| Formula | Symmetry | System | Theory | Remark | Result |
|---|---|---|---|---|---|
| orthorhombic AlAs₃Ga₆P₄ | #44 | substitutional In on the Ga site (In_Ga) (site 6 of 6), site fraction 1/12 | r²SCAN | - | calculated widest gap near the Fermi level 1.677 eV; calculated gap between filled and empty levels 1.677 eV |
| tetragonal Cd₂Hg₃S₈Zn₃ | #81 | substitutional Bi on the Zn site (Bi_Zn) (site 1 of 2), site fraction 1/6 | LDA | doubtful: it includes the strain energy of another functional's geometry | substitution energy 2.61 eV |
| cubic AgInSn | #216 | substitutional Ga on the In site (Ga_In), site fraction 1/8 | LDA | doubtful: it includes the strain energy of another functional's geometry | substitution energy 0.20 eV |
| rhombohedral NV₂Zn | #166 | - | PET-OMat-S (machine-learned potential) | - | shear modulus (Hill average) 79.24 GPa; Young's modulus (Hill average) 200.1 GPa; elastic constant C11 269.1 GPa; elastic constant C12 59.12 GPa; elastic constant C13 94.92 GPa; elastic constant C33 227.4 GPa |
| tetragonal CoMn₄Ti₅ | #123 | (110) facet, film 4.2 angstroms in thickness | r²SCAN+rVV10 | doubtful | density of states within about 0.2 eV of the Fermi level 0.827 states/eV per atom; spin polarisation near the Fermi level -53.24 %; largest spin moment on one atom 3.331 μB |
| monoclinic NaPSe₃ | #12 | (010) facet, film 7.7 angstroms in thickness | HSE | - | ionization potential 5.06 eV |
| Nb₃Pt₂Ti₄ | - | (101̄0) thin film, ~8 Å thick, indexed on the ordered crystal's axes, outermost Pt replaced by Pd | rev-vdW-DF2 | - | work function 3.93 eV |
| tetragonal CuNiP₂Sr | #119 | substitutional Ag on the Ni site (Ag_Ni), site fraction 1/5 | HSE | - | substitution energy 0.85 eV |
| monoclinic Au₃BiInSb | #11 | (010) facet, film 6.1 angstroms in thickness | GGA-PBEsol | - | calculated band gap 0.00 eV |
| orthorhombic Al₅CuPtSr | #44 | (010) facet, film 10.9 angstroms in thickness | SevenNet-0 (machine-learned potential) | - | surface energy 0.88 J/m2 |
| tetragonal InNbRh₂V | #107 | - | HISS | - | volume 15.5 Å³/atom |
| trigonal F₆GaSnTl | #143 | substitutional Sb on the Sn site (Sb_Sn), site fraction 1/6 | r²SCAN | - | substitution energy 3.14 eV |
| monoclinic S₂Sb₆Te₇ | #12 | substitutional P on the Te site (P_Te) (site 2 of 4), site fraction 1/21 | HSE | - | calculated gap between filled and empty levels 0.000 eV |
| CaSnF6 | Fm-3m | (001) surface, 8.4 Å film | LDA | - | calculated band gap 5.18 eV |
| KNaTa2O6 | Amm2 | Ti substituting for Ta, 1 in 6 | r²SCAN | - | calculated widest gap near the Fermi level 2.400 eV; calculated gap between filled and empty levels 0.000 eV |
| orthorhombic CdMg₂Se₅Zn₂ | #44 | - | r²SCAN+D3(BJ) | - | electron effective mass 0.16 m_e |